Simulation summary

We ran r2SCAN+rVV10//rev-vdW-DF2 on Ru(10-11) with adsorbed CH3C(CH)C(CH)CH3 (remark: the same calculation in rev-vdW-DF2 missed its lab check) and found that its formation energy relative to CH4(g) and H2(g) is 3.77 eV.
When the BN(C(CH3)(NCH3))(CH3) surface species on iridium (111) is calculated with optB88-vdW//rev-vdW-DF2 (remark: the same calculation in rev-vdW-DF2 missed its lab check), the formation energy (gas-phase reference states: BH3, NH3, CH4, H2) is 0.39 eV.
We ran HSE06 hybrid DFT on N on O's site in amorphous In-Ga-Zn oxide (In:Ga:Zn = 2:1:3) (at an O site originally bonded to Ga at 1.87 Å, Zn at 1.97 Å, Zn at 2.02 Å, Zn at 2.20 Å, Fermi level at the conduction band minimum, against ½N2 and ½O2) (remark: a learned potential made the glass; not checked against measurements, and a related check on crystals missed; a single hole may be bound too weakly; one site in one model) and found that its defect formation energy, q = 0 is 4.83 eV.
We ran HISS on F_O in low-density a-InGaZnO4 (5.53 g/cm³) (at an O site originally bonded to Ga at 1.85 Å, Zn at 1.87 Å, Zn at 1.97 Å, Fermi level at the conduction band minimum, against ½F2 and ½O2) (remark: a learned potential made the glass; not checked against measurements; one site in one model) and found that its defect formation energy, q = +1 is -1.06 eV.
When Rh(111) with adsorbed CH3CNHCH3 is calculated with optB88-vdW//rev-vdW-DF2 (remark: the same calculation in rev-vdW-DF2 missed its lab check), the formation energy relative to CH4(g), NH3(g) and H2(g) is 1.64 eV.
When Ni(111) with adsorbed CH3N(C)CH2CNCH2 is calculated with r2SCAN+rVV10//rev-vdW-DF2 (remark: the same calculation in rev-vdW-DF2 missed its lab check), the formation energy relative to CH4(g), NH3(g) and H2(g) is 6.90 eV.
We ran r2SCAN+rVV10//rev-vdW-DF2 on adsorbed COOH on Mo(110) with preadsorbed F at 7.1 atoms/nm² (1.12 nm² cell) (remark: the same calculation in rev-vdW-DF2 missed its lab check on clean surfaces) and found that its formation energy relative to H2O(g), CH4(g) and H2(g) is 0.85 eV and its change in adsorbate binding energy from the clean surface (positive = weakened, negative = strengthened) is 0.25 eV.
We ran HISS on the Cl-for-O substitution in amorphous Ga-Zn oxide with 1 Ga to every 5 Zn (at an O site originally bonded to Zn at 1.82 Å, Zn at 2.05 Å, Zn at 2.12 Å, Zn at 2.18 Å, Fermi level at the conduction band minimum, against ½Cl2 and ½O2) (remark: a learned potential made the glass; not checked against measurements; one site in one model) and found that its defect formation energy, q = +1 is 1.59 eV and its defect formation energy, q = -1 is 1.60 eV.
We ran RPBE//rev-vdW-DF2 on Al(C2H5)2 on Al-terminated θ-CuAl2(001) (remark: the same calculation in rev-vdW-DF2 missed its lab check) and found that its E_f [reference phases: Al(s), CH4(g), H2(g)] is 3.30 eV.
We ran r2SCAN+rVV10//rev-vdW-DF2 on CHCHCHCHC adsorbed on the Al/Ni termination of NiAl(110) (remark: the same calculation in rev-vdW-DF2 missed its lab check) and found that its formation energy relative to CH4(g) and H2(g) is 6.78 eV.
When CH3CC adspecies on the Si termination of tetragonal MoSi2(112) is calculated with optB88-vdW//rev-vdW-DF2 (remark: the same calculation in rev-vdW-DF2 missed its lab check; the surface itself rearranges), the formation energy relative to CH4(g) and H2(g) is 2.90 eV.
When SiBrCH3 adsorbed on Si-terminated tetragonal WSi2(112) is calculated with RPBE//rev-vdW-DF2 (remark: the same calculation in rev-vdW-DF2 missed its lab check), the formation energy (gas-phase reference states: CH4, SiH4, HBr, H2) is -0.61 eV.
We ran r2SCAN meta-GGA on holes self-trapped as a peroxide in the +2 charge state in amorphous indium zinc oxide (In:Zn atomic ratio 1:1) (on atoms within a few Å of an O site at the top of the valence band, originally bonded to Zn at 1.90 Å, Zn at 1.92 Å, In at 2.13 Å, Fermi level at the conduction band minimum, against the perfect film) (remark: a learned potential made the glass; not checked against measurements, and a related check on crystals missed; one site in one model; includes a lasting rearrangement of the glass; the holes would rather be in the valence band) and found that its defect formation energy, q = +2 is 2.14 eV.
We ran rev-vdW-DF2 on W(110) with adsorbed SiBr2CH3 (remark: this method missed its lab check; some starts fell apart, so it may be short-lived) and found that its formation energy (gas-phase reference states: CH4, SiH4, HBr, H2) is -3.62 eV.
When an interstitial N2 molecule in amorphous In-Ga oxide (In:Ga = 3:1) (mean over sites beside voids, Fermi level at the conduction band minimum, against N2 gas) is calculated with HSE06 hybrid DFT (remark: a learned potential made the glass; not checked against measurements; without dispersion), the defect formation energy, q = 0 is 1.73 eV.
When interstitial F in amorphous In-Ga-Zn oxide (In:Ga:Zn = 1:3:2) (at a site where it rests at charge -1 as a fluoride ion, with F bonded to In at 2.12 Å, Zn at 2.35 Å, In at 2.39 Å, Fermi level at the conduction band minimum, against ½F2) is calculated with DD-PBE0 (remark: a learned potential made the glass; not checked against measurements; one site in one model), the defect formation energy, q = -1 is -3.98 eV.